DFT results

compound	symmetry	method	result
Cd3Hg2S3Te2	I-4m2	r²SCAN	G_VRH 12.68 GPa; Hill-averaged Young's modulus 35.11 GPa; second-order elastic constant C11 78.39 GPa; second-order elastic constant C12 31.53 GPa; second-order elastic constant C13 44.68 GPa
TiMo4Ge3	I4/mmm	PET-OMat-S (machine-learned potential)	G_VRH 55.30 GPa; Hill-averaged Young's modulus 150.2 GPa; second-order elastic constant C11 286.8 GPa; second-order elastic constant C12 73.30 GPa; second-order elastic constant C13 163.3 GPa; second-order elastic constant C33 218.0 GPa
CoNi3Cu4	R3m	MACE-MPA-0 (machine-learned potential)	G_VRH 71.69 GPa; Hill-averaged Young's modulus 187.8 GPa; second-order elastic constant C11 296.8 GPa; second-order elastic constant C12 123.0 GPa; second-order elastic constant C13 85.50 GPa; second-order elastic constant C33 302.1 GPa
Lu2ScNbO7	Cm	MACE-MPA-0 (machine-learned potential)	G_VRH 38.28 GPa; Hill-averaged Young's modulus 103.0 GPa; Poisson's ratio νH in the Hill approximation 0.345; polycrystalline longitudinal sound velocity 5.260 km s⁻¹; polycrystalline shear wave velocity 2.560 km s⁻¹; Debye temperature (elastic) 343.4 K
TaRh2Al5	Cm	PET-OMAD-S (machine-learned potential)	G_VRH 50.04 GPa; Hill-averaged Young's modulus 134.6 GPa; Poisson's ratio νH in the Hill approximation 0.345; polycrystalline longitudinal sound velocity 5.384 km s⁻¹; polycrystalline shear wave velocity 2.618 km s⁻¹; Debye temperature (elastic) 356.4 K
CrVHfN3	P3m1	SevenNet-0 (machine-learned potential)	G_VRH 34.42 GPa; Hill-averaged Young's modulus 98.70 GPa; second-order elastic constant C11 429.2 GPa; second-order elastic constant C12 323.4 GPa; second-order elastic constant C13 183.0 GPa; second-order elastic constant C33 230.9 GPa
Ca3ScNP2	Immm	MACE-MPA-0+D3(BJ) (machine-learned potential)	G_VRH 51.75 GPa; Hill-averaged Young's modulus 126.8 GPa; Poisson's ratio νH in the Hill approximation 0.225; polycrystalline longitudinal sound velocity 7.132 km s⁻¹; polycrystalline shear wave velocity 4.248 km s⁻¹; Debye temperature (elastic) 516.3 K
Ni2In3Bi	Fmm2	PET-OMat-S (machine-learned potential)	G_VRH 27.66 GPa; Hill-averaged Young's modulus 73.61 GPa; Poisson's ratio νH in the Hill approximation 0.331; polycrystalline longitudinal sound velocity 3.414 km s⁻¹; polycrystalline shear wave velocity 1.718 km s⁻¹; Debye temperature (elastic) 212.0 K